Simulation summary

With HSE06, we obtain for CsNa2Au3Br6 (C2/m) a calculated band gap of 4.13 eV.
With PBEsol+D3, we obtain for MgSrO2 (P3_121, No. 152) a volume of 15.1 Å³ per atom.
With HSE06, we obtain for Al2SbAs (P4/mmm) (+2.4% uniaxial strain along [110]) (remark: doubtful) an energy relative to the unstrained cell of 5.261 meV/atom.
With r2SCAN, we obtain for AuFrSe (Cmcm, No. 63) a mean electron effective mass of 0.27 electron masses.
Calculations on InSbSeTe2 (C2/m, No. 12) ([010] axis strained by +3%, remaining dimensions unchanged) with HSE06+D3(BJ) yield a calculated band gap of 0.20 eV.
With AM05, we obtain for HfGe (Cmcm, No. 63) a formation energy of -0.72 eV per atom.
Calculations on Se (P2_1, No. 4) with LDA yield a lowest optical phonon at the zone centre (negative if imaginary) of 54.97 cm⁻¹.
With r²SCAN+D3(BJ)+SOC, we obtain for Hf3STe5 (R3, No. 146) (remark: doubtful: it includes the strain energy of another functional's geometry) a formation energy of -1.12 eV per atom.
With PBEsol, we obtain for α-cristobalite SiO2 (P41212) (+1% biaxial strain in the (110) plane) a lowest optical phonon at the zone centre (negative if imaginary) of 24.29 cm⁻¹.
With PET-OMAD-S (machine-learned potential), we obtain for RbCs3Se2 (P-4m2, No. 115) a bulk modulus of 14 GPa.
With HSE06, we obtain for α-CaF2 a calculated smallest direct gap of 9.581 eV. Experiment gives it a smallest direct gap of 11.7 eV (fluorite, single crystal, Γ15-Γ1 interband transition, above exciton peak, reflection spectra).
Calculations on Zn5S4Se (Imm2, No. 44) with N12 yield a mean electron effective mass of 0.18 electron masses.